## strontium nickel ruthenium germanide (Sr2NiRu3Ge4) [C222]
PBEsol results
remark: doubtful: it relaxed to a cell whose proportions differ from the given one's by over 8%
v_L (polycrystal): 4.695 km s⁻¹
S-wave velocity of the polycrystalline material: 2.706 km s⁻¹
elastic-constant Debye temperature T_D: 339.0 K

## intermetallic YScZnIn [F-43m]
PET-OMat-S (machine-learned potential) results
v_L (polycrystal): 4.207 km s⁻¹
S-wave velocity of the polycrystalline material: 2.208 km s⁻¹
elastic-constant Debye temperature T_D: 259.1 K

## tin sulfide (SnS2) [Fd-3m]
LDA results
v_L (polycrystal): 4.298 km s⁻¹
S-wave velocity of the polycrystalline material: 2.543 km s⁻¹
elastic-constant Debye temperature T_D: 296.0 K

## intermetallic CoPt2Pd [R-3m]
PBEsol results
v_L (polycrystal): 4.806 km s⁻¹
S-wave velocity of the polycrystalline material: 2.465 km s⁻¹
elastic-constant Debye temperature T_D: 341.3 K